First-principles data

| Formula | Space group | Case | Theory | Result |
|---|---|---|---|---|
| Sn₃Ag | R-3m | - | PBEsol | softest optical mode frequency at q = 0 (negative if unstable) 77.69 cm^-1 |
| SnMgBr₆ | R-3 | +1.5% (0001) biaxial strain | r2SCAN | softest optical mode frequency at q = 0 (negative if unstable) 54.84 cm^-1; mean electronic dielectric constant ε∞ 4.399; long-wavelength index of refraction (isotropic average) 2.097 |
| V₂O | P-3m1 | - | r2SCAN | softest optical mode frequency at q = 0 (negative if unstable) 75.22 cm^-1 |
| beta-tellurium trioxide | - | external pressure of 4 GPa | PBEsol | softest optical mode frequency at q = 0 (negative if unstable) 200.5 cm^-1; Tr(κL)/3 at 300 K 56.25 W/(m·K); lattice thermal conductivity perpendicular to the c axis at 300 K 47.88 W/(m·K); κph ∥ c at 300 K 72.98 W/(m·K); direction-averaged lattice contribution to the thermal conductivity at 300 K with every element isotopically pure 58.30 W/(m·K) |
| tetragonal rutile tin dioxide | - | -0.75% (100) biaxial strain | PET-MAD-S 1.6 (machine-learned potential) | softest optical mode frequency at q = 0 (negative if unstable) 100.2 cm^-1 |
| In₂SbS | P4/mmm | - | PBEsol | softest optical mode frequency at q = 0 (negative if unstable) -57.03 cm^-1 |
| NiAgTe | P4/nmm | - | MACE-MPA-0 (machine-learned potential) | softest optical mode frequency at q = 0 (negative if unstable) 41.12 cm^-1 |
| BiCoS | Pmn2₁ | - | PBEsol | softest optical mode frequency at q = 0 (negative if unstable) 85.31 cm^-1 |
| ordered PtSi₀.₇₅Ge₀.₂₅ | Pm | - | HSE06 | softest optical mode frequency at q = 0 (negative if unstable) 16.47 cm^-1 |
| Cu2HgPbTe4 | I-42m | - | PET-OMAD-S (machine-learned potential) | softest optical mode frequency at q = 0 (negative if unstable) 34.22 cm^-1 |
| NbWSi₄ | P4/nmm | - | PET-OMat-S (machine-learned potential) | softest optical mode frequency at q = 0 (negative if unstable) 90.43 cm^-1 |
| Zn₅S₃SeTe | R3m | - | r2SCAN | softest optical mode frequency at q = 0 (negative if unstable) 37.02 cm^-1 |